Simulation summary

crystal, space group, case, functional, heat of solution of Bi [eV], heat of solution of Bi at saturation [eV], change of volume by one atom of Bi [Å³]
ScTi9N9, P-1, Bi in dilute solid solution, DFT (r2SCAN), 6.92, 7.16, 12.5
Hf3ZrN2, C2/m, dilute Bi solute, DFT (r2SCAN), 2.29, 3.24, 6.7
Zr3NbC4, R-3m, Bi in dilute solid solution, DFT (PBEsol), 5.48, 5.48, 7.5
HfTa2N, P4/nmm, Bi in dilute solid solution, DFT (r2SCAN), 1.58, 1.58, 4.6
Ni7PtSi8, P-1, Bi in dilute solid solution, DFT (r2SCAN), 2.26, 2.26, 13.4